DFT results

According to PBEsol, CsScI4 (space group Cmmm) has a theoretical bandgap energy of 1.6 eV.
At the MACE-MPA-0+D3(BJ) (machine-learned potential) level, ordered Sn0.5Ge0.25Si0.25O2 (space group I-4) shows a C44 of 36.41 GPa, a Poisson's ratio (Voigt–Reuss–Hill average) of 0.373, a speed of sound (longitudinal, polycrystalline) of 6.760 km/s, a vt (polycrystal) of 3.046 km/s and a Debye characteristic temperature from elastic data of 471.2 K.
At the r²SCAN level, NiAs-type TiTe (space group P63/mmc) shows a density of states within about 0.2 eV of the Fermi energy of 0.712 states/eV per atom.
At the HSE06 level, α-boron (-2.4% biaxial strain in the (10-10) plane, other dimensions held) shows a theoretical smallest direct gap of 2.273 eV. In the lab, B (amorphous) shows a smallest direct gap of 1.38 eV (film, from spectral dependence of imaginary permittivity, optical constants).
According to rigid-ion Morse (force field), ordered Mg0.5Zn0.5SiO3 (space group C2/c) (+2.25% shear strain between [100] and [010]) has an energy relative to the unstrained structure of 0.824 meV/atom and a τ of 1.054 GPa.
At the PBE level, ordered Cr2Ga0.5Al0.5C (space group P-6m2) shows a density of states within about 0.2 eV of the Fermi energy of 0.843 states/eV per atom.
According to PBEsol, MgInGaO4 (space group R3m) has a volume of 12 Å3/atom.
According to PBEsol, BaTiO3 (space group Amm2) (+1.5% uniaxial strain along [001]) has a frequency of the lowest Γ-point optical mode (negative values denote imaginary frequencies) of 94.36 cm-1, an orientationally averaged electronic relative permittivity εr,∞ of 5.848 and a direction-averaged n(0) of 2.418. In the lab, unstrained BaTiO3 (P4mm) shows an electronic permittivity of 5.8 (from n squared). In the lab, unstrained BaTiO3 (orthorhombic, Amm2) shows a refractive index of 2.395 (at 589 nm, least principal value).